Calculations on a slab model of the orthorhombic Pca21 HfO$_{2}$ (100) surface (free-standing, 4 cation layers) (polar axis c, with 2 H2O taken up on each face per 25 Å² cell) with PBEsol on r²SCAN+rVV10 geometries (remark: not checked against measurements) yield an energy with respect to the bulk monoclinic (P21/c) phase and isolated H$_{2}$O at 0 K of 17.0 meV per cation and an energy of the parent bulk crystal relative to the bulk monoclinic (P21/c) phase of 60.0 meV per cation.